Simulation summary

compound; system; theory; remark; result
the reaction HCl* → Cl* + H* on Ni/Si-terminated NiSi(111) precovered with 3.5 Cl per nm²; 1.16 nm² cell; RPBE//rev-vdW-DF2; the layer rearranges into a higher form than its reference, and a lower one may exist; reverse activation energy relative to the separately adsorbed products 1.15 eV
gaseous [CaBr2]2; -; PBE0-D3(BJ); -; "dipole moment 11.03 D; energy of the highest occupied molecular orbital -7.14 eV; theoretical energy difference between the LUMO and the HOMO 4.81 eV; ZPE 10.5 kJ mol⁻¹; S⦵(298 K) 455 J/(mol K); harmonic wavenumber of the most intense infrared absorption 238 cm^-1"
germanium-doped Hf0.5Zr0.5O2, monoclinic P21/c polymorph, 6.25% cation-site doping; clamped to the polar phase's (001) plane at -3% biaxial strain, in its own lowest orientation, one quasi-random Hf15Zr15Ge2O64 cell; r2SCAN+rVV10; -; "average Born effective charge of Ge 4.46 e; average Born effective charge of Hf 5.16 e; average Born effective charge of Zr 5.27 e; average Born effective charge of O -2.58 e"
anti-ThCr2Si2-type BiLa2O2; r2SCAN structure; DFT-r2SCAN; -; "specific Sharvin conductance, (001) plane 0.00870 ×10¹⁵ S/m²; specific Sharvin conductance, (100) plane 0.283 ×10¹⁵ S/m²; specific Sharvin conductance, (110) plane 0.367 ×10¹⁵ S/m²; specific Sharvin conductance, (101) plane 0.272 ×10¹⁵ S/m²; specific Sharvin conductance, (111) plane 0.360 ×10¹⁵ S/m²"
Σ3 [1-10](111) symmetric tilt grain boundary in RuAl of CsCl type, doped with O on an interstitial site; one solute atom per 0.62 nm²; DFT-r2SCAN; "not checked against measurements; the fracture surfaces are metastable"; "Rice-Wang change in work of separation per solute atom, solute left in its as-cleaved position (negative if embrittling) -1.28 eV; Δ(2γ_int), solute left at its as-cleaved site -0.33 J m⁻²; free surface segregation energy of an interstitial solute relative to bulk RuAl, solute left in place on cleaving (< 0 when bound) -1.90 eV"
gas-phase electron collision with CF3CF=CHF that yields a singly charged atomic fluorine cation, neutral CHFCFCF2 and 2 free electrons; parent molecule: (Z)-1,2,3,3,3-pentafluoropropene; B2GP-PLYP-D3(BJ)//ωB97X-D3(BJ); this method's mean absolute error is over its lab check's limit; thermodynamic threshold energy at 0 K 22.36 eV
BuPO3H2 adsorbed on amorphous SiO2 with 4.1 F per nm²; coverage 0.69 per nm², intact; r2SCAN+rVV10; "one small patch, and a learned potential made the glass; the surface is metastable, as it has a lower form"; "shortest O(adsorbate)-Si(surface) bond length 1.74 Å; d_min(H···F) for O-H···F hydrogen bonds donated by the adsorbate 1.72 Å; largest P-O bond length change upon adsorption 0.055 Å; largest O-H bond length change upon adsorption 0.033 Å; largest P-C bond length change upon adsorption -0.011 Å"
amorphous InZnO_x (In/Zn = 1/1); O atom (bonded to 2 In and 2 Zn at 1.93 to 2.14 Å), defect-free, quenched sample 2; LAK on r2SCAN geometries; "such values missed their lab check; a learned potential made the glass"; oxygen-17 quadrupolar coupling C_Q -1.69 MHz